crystal, symmetry, system, functional, remark, result, experiment
L12 Ni3Fe, -, -, DFT-r2SCAN, -, c12 167.3 GPa; c44 148.2 GPa; max. atomic spin moment m_s 3.158 μB; Poisson's ratio ν_H in the Hill approximation 0.282; polycrystalline longitudinal elastic wave velocity v_l 6.351 km/s; shear sound speed (polycrystalline) 3.497 km/s, "C12 148 GPa (298 K), C44 124 GPa (298 K), ordered moment 2.97 μB (Cu3Au type, for Fe, ordered, neutron diffraction)"
Ag2TaSbO6, #148, -, DFT-PBE, -, frequency of the lowest Γ-point optical mode (negative values denote imaginary frequencies) 71.40 1/cm; mean high-frequency relative permittivity 5.868; polarization-averaged long-wavelength refractive index 2.422, -
NbSiC2, #160, Pm atomic arrangement with 50% mixed pairs, DFT-PBEsol, doubtful: it includes the strain energy of another functional's geometry, energy relative to the ordered R3m structure -0.016 meV/atom, -
Li4TiCO6, #5, (001) plane strained biaxially by -1%, DFT-HSE06, -, calculated minimum direct band gap 6.209 eV, -
VO2(B), -, -, DFT-r2SCAN, -, total magnetic moment per atom 0.33 μB/atom, -
FeSi-type PtAl, -, at 4 GPa, MEAM (force field), -, volume 14.3 A^3/atom, -
SnSi2O6, #5, (001) plane strained biaxially by -2.4%, rigid-ion Morse (force field), doubtful: it relaxed to a cell whose proportions differ from the given one's by over 8%, volume 14.2 A^3/atom, -
BaCaMg4Sb4, P2/m, -, DFT-PBEsol, -, ⟨d⟩ from the Sb site to its 4 NNs 2.872 Å, -